{"compound": "Nb2Si3C5", "space_group": "I-4m2", "method": "MACE-MPA-0 (machine-learned potential)", "lowest zone-center optical phonon frequency (negative if imaginary) [cm⁻¹]": 67.77}
{"compound": "ordered HfTa0.5Nb0.5Cr4", "space_group": "P-4m2", "method": "MS-B86bl", "average volume per atom [Å³/atom]": 14.0}
{"compound": "MgHg2Be2Te5", "space_group": "R3m", "system": "at 1 GPa", "method": "r²SCAN", "calculated bandgap [eV]": 1.00}
{"compound": "RhPtCu2Al2", "space_group": "Fmm2", "method": "PET-OMAD-S (machine-learned potential)", "remark": "without LO-TO splitting", "top zone-centre optical mode [cm⁻¹]": 384}
{"compound": "ordered Sc0.125Al0.75Ga0.125N", "space_group": "P3m1", "system": "+1.2% strain applied along the [0001] axis", "method": "r²SCAN", "energy at which optical absorption first reaches 10 per micrometre [eV]": 4.315, "R(589 nm) [%]": 14.54, "real part of the complex refractive index at 589 nm": 2.232, "absorption index k at 589 nm": 0.000, "real part of the complex refractive index at 193 nm": 2.708, "absorption index k at 193 nm": 0.749}
{"compound": "TiSn2Se6", "system": "sheet, +2% biaxial strain in its plane", "method": "r²SCAN", "mean NN distance [Å]": 2.658, "separation of the outermost nuclei along the surface normal [Å]": 3.113, "shortest bond length from Ti to its first coordination sphere [Å]": 2.611, "maximum first-shell bond length around titanium [Å]": 2.632}
{"compound": "Ti2GaC", "space_group": "R3m", "system": "+2% strain applied along the [1-100] axis", "method": "HSE", "electronic density of states near the Fermi level (within about 0.2 eV) [states/eV per atom]": 0.219, "mean carrier speed at the Fermi energy [10⁵ m/s]": 6.080, "strain energy [meV per atom]": 5.138, "stress along the uniaxial loading direction (positive for tension) [GPa]": 6.035}
{"compound": "Sr2VPtO6", "space_group": "Fm-3m", "method": "rSCAN", "average volume per atom [Å³/atom]": 12.1}
{"compound": "Pt2In", "space_group": "P63/mmc", "system": "-1% equibiaxial strain in (0001)", "method": "GGA-PBEsol", "average volume per atom [Å³/atom]": 16.4}
{"compound": "elemental nitrogen", "space_group": "P42/mnm", "method": "LDA", "average volume per atom [Å³/atom]": 16.4}
{"compound": "Ca3HfTiO7", "space_group": "I4mm", "method": "HSE", "calculated bandgap [eV]": 3.26}
{"compound": "Co4InSn2Sb", "space_group": "I4/mmm", "method": "LDA", "electronic density of states near the Fermi level (within about 0.2 eV) [states/eV per atom]": 0.781}
{"compound": "H8TiAs2F6", "space_group": "P-3m1", "method": "DD-PBE0", "calculated Eg (direct) [eV]": 9.335}
{"compound": "ordered In0.5Ga0.5As0.5Sb0.5", "space_group": "P4/mmm", "method": "HSE", "average volume per atom [Å³/atom]": 23.5}
{"compound": "CrAl2", "space_group": "Pnma", "system": "ferromagnetically ordered", "method": "LDA", "magnetic moment [Bohr magnetons per atom]": 0.49}
{"compound": "SrLa2TiO6", "space_group": "R-3", "system": "on the lattice of SrLa2SnO6", "method": "SevenNet-l3i5 (machine-learned potential)", "Voigt–Reuss–Hill shear modulus [GPa]": 45.36, "E_VRH [GPa]": 112.2, "C11 [GPa]": 153.9, "C12 [GPa]": 51.30, "C13 [GPa]": 21.26, "C33 [GPa]": 147.1}
{"compound": "ordered Hf0.25Zr0.25Ti0.5Te2", "space_group": "P2/m", "system": "uniaxially strained by -2.25% along [100], zero transverse strain", "method": "GAM", "electronic density of states near the Fermi level (within about 0.4 eV) [states/eV per atom]": 0.457}
{"compound": "ordered PtSe1.2Te0.8", "space_group": "P-3m1", "method": "rVV10", "C33 [GPa]": 49.27, "C44 [GPa]": 28.29, "VRH Poisson's ratio": 0.272}
{"compound": "TaMnSe5", "space_group": "P21/m", "system": "-0.75% uniaxial strain along [010]", "method": "HSE12s", "remark": "not the ground state", "max. atomic spin moment ms [μ_B]": 4.237}
{"compound": "BeCu2SiTe4", "space_group": "I-42m", "method": "r²SCAN", "calculated Eg (direct) [eV]": 0.532}
{"compound": "Au3CuIn2", "space_group": "P3m1", "method": "r²SCAN", "electronic density of states near the Fermi level (within about 0.2 eV) [states/eV per atom]": 0.313}
{"compound": "CaRhAs", "space_group": "P42/mmc", "method": "GGA-PBEsol", "electronic density of states near the Fermi level (within about 0.2 eV) [states/eV per atom]": 0.662}
{"compound": "C14H16Ag2N6O8", "space_group": "P-1", "system": "at 4 gigapascals", "method": "r²SCAN+rVV10", "calculated Eg (direct) [eV]": 2.678}
{"compound": "Ti2Ta3V3", "space_group": "Immm", "system": "at 5 gigapascals", "method": "r²SCAN", "maximum first-shell bond length around vanadium [Å]": 3.147, "ΔV/V [%]": -2.748}